KCrF6 (R-3), spins parallel by LDA => magnetic moment 0.12 μ_B/atom
Ni3Cu (I4/mmm) by HSE06 (remark: doubtful: the run may have ended in a false, metastable or unconverged electronic or spin state) => magnetic moment 0.53 μ_B/atom
Zr3IrCo2 (P-3m1) by PBEsol (remark: not the ground state; doubtful) => magnetic moment 0.31 μ_B/atom
IrCo2PtSi4 (Pmmm) by r²SCAN => magnetic moment 0.21 μ_B/atom